Computed values

| crystal | functional | W-N distance (new bond in the first product) [Å] | W-N Mayer bond order (new bond in the first product) | Hirshfeld charge on the W in the first product [e] | H-Cl distance (new bond in the second product) [Å] | H-Cl Mayer bond order (new bond in the second product) |
|---|---|---|---|---|---|---|
| WO2Cl2(g) + (CH3)2NNH2(g) → WO2(CH3N(CH3)NH)Cl(g) + HCl(g) | ωB97X-D3(BJ) | 1.95 | 1.28 | 0.73 | 1.28 | 0.99 |